A15 Mo3Ge (Pm-3n), neutral Mo vacancy
functional: DFT-r2SCAN
change of the net moment by a vacancy: 0.00 μB

SnThPo (I4/mmm)
functional: DFT-r2SCAN
magnetic moment: 0.0 μB/atom

AlGa$_{2}$Fe$_{6}$ (P$\bar{3}$m1)
functional: DFT-r2SCAN
formation energy: -0.1 eV/atom

ZrB12 (Fm-3m)
functional: r2SCAN+rVV10
formation energy: -0.2 eV/atom

V$_{2}$FeSe$_{5}$ (Cmcm)
functional: r2SCAN+rVV10
density: 5.45 g/cm³
energy above competing phases: 59 meV/atom
cohesive energy: 4.24 eV/atom
states at Fermi level: 0.39 per eV per atom

Ni7RhSi16 (Fm-3m)
functional: DFT-r2SCAN
magnetic moment: 0.0 μB/atom

BaLa2PdO5 (P4/mbm)
functional: DFT-r2SCAN
density: 7.09 g/cm³
energy above competing phases: -27 meV/atom
cohesive energy: 6.03 eV/atom

InZnAsTe (Pmn2$_{1}$)
functional: DFT-r2SCAN
formation energy: -0.5 eV/atom